Calculated properties

Crystal & Space group & Functional & Volume [Å³ per atom] \\
\hline
PdB & P4/nmm, no. 129 & HSEsol & 10.8 \\